CuP4 (P2_1/c) / HSE06 / theoretical band gap 0.00 eV
Rh8Pd (I4/mmm), (100) facet, 8.0 Å film / r2SCAN+rVV10 / theoretical band gap 0.00 eV
Bi6Se2S4Te3 (Cm) / PBEsol0 / theoretical band gap 2.37 eV
L12 MnNi3 (Pm-3m) / r2SCAN / theoretical band gap 0.00 eV [measured: band gap = 0 eV (ordered fcc, metallic, no gap)]
Hf2NbSnS8 (P2/m), 2D sheet, 2 layers / TM / theoretical band gap 0.00 eV
La2Ni2Au (Cmmm), (110) facet, 11.3 Å film / HSEsol / theoretical band gap 0.00 eV
NaNiO6I (P312) / PBEsol / theoretical band gap 1.27 eV
Mn2FeSn (F-43m) / HISS / theoretical band gap 0.00 eV
Zr3Ta3SiGe2 (P-6) / HSE06 / theoretical band gap 0.00 eV
YPt2Pd3 (R-3m) / PBEsol / theoretical band gap 0.00 eV
VHf2NbC4 (C2/m) / HSEsol / theoretical band gap 0.00 eV
MoMn2Al (P4/mmm), (110) facet, 4.2 Å film / vdW-DF-C09 (remark: doubtful) / theoretical band gap 0.00 eV
Al2Te3 (Cc), (010) facet, 12.7 Å film / LAK / theoretical band gap 1.49 eV [measured: bulk Al2Te3 (hexagonal, P63mc): band gap = 2.3 eV]
PbBi2Te4 (C2/m) / HSE06 / theoretical band gap 1.07 eV [measured: PbBi2Te4 (phase not stated): band gap = 0.2 eV (approximate)]
CoCuSn2 (P-6m2), (11-20) surface, 6.0 Å film / HSE12s / theoretical band gap 0.00 eV
CsCaMnCl6 (C2), (100) facet, 3.5 Å film / HSE12 / theoretical band gap 2.67 eV